CdZn5S6 (P3m1, trigonal), neutral S vacancy (site 1 of 6), 36-atom supercell, referenced to the pure elements | DFT-PBE | E_form 3.5 eV
Fe2CoMn2 (I4mm, tetragonal), neutral Co vacancy, 25-atom supercell, referenced to the pure elements | DFT-PBEsol | E_form 2.0 eV
W2Mo2S7Se (Pm, monoclinic), neutral S on the Mo site (next to 6 S), 24-atom supercell, referenced to the pure elements | rev-vdW-DF2 | E_form 5.8 eV
Sn3GeO8 (Immm, orthorhombic), neutral O vacancy (site 3 of 3), 24-atom supercell, referenced to the pure elements | PBE+D3 (remark: doubtful: it includes the strain energy of another functional's geometry) | E_form 3.5 eV
AlGaP2 (P-4m2, tetragonal), neutral Ga on the Al site, 32-atom supercell, referenced to the pure elements | PET-MAD-S 1.6 (machine-learned potential) | E_form 0.4 eV
Mg2AgZn (Fm-3m, cubic), neutral Zn on the Mg site, 32-atom supercell, referenced to the pure elements | DFT-r2SCAN | E_form 0.4 eV
LiAuS (Fddd, orthorhombic), neutral S on the Au site, 24-atom supercell, referenced to the pure elements | PET-OMat-S (machine-learned potential) | E_form 1.2 eV
GaB2N2As (Cm), neutral N vacancy (4-fold site), 36-atom cell, from the pure elements | DFT (LDA) | E_form 4.4 eV
spinel cadmium gallium oxide (Fd-3m, cubic), neutral Ga on the Cd site, 28-atom supercell, referenced to the pure elements | DFT-PBEsol | E_form -0.6 eV
MgCd2Zn3O6 (Cm, monoclinic), neutral Cd on the Zn site (site 1 of 3), 36-atom supercell, referenced to the pure elements | DFT-r2SCAN | E_form 1.1 eV
ScInN2 (Pm), neutral Sc vacancy (site 2 of 3), 24-atom cell, from the pure elements | PET-OMat-S (machine-learned potential) | E_form 8.5 eV
BiSb3Se3Te3 (Cm, monoclinic), neutral Bi on the Se site (next to 3 Bi and 3 Sb), 30-atom supercell, referenced to the pure elements | PBE+D3(BJ) | E_form 1.7 eV